First-principles data

According to RPBE//rev-vdW-DF2, CH3C(CH2)OH on the (110) surface of molybdenum (remark: the same calculation in rev-vdW-DF2 missed its lab check on binding energies) has a Gibbs adsorption energy within the harmonic approximation at 200 °C and 10 Pa of 0.63 eV, a Gibbs adsorption energy within the harmonic approximation at 300 °C and 10 Pa of 0.91 eV and a Gibbs adsorption energy within the harmonic approximation at 400 °C and 10 Pa of 1.19 eV.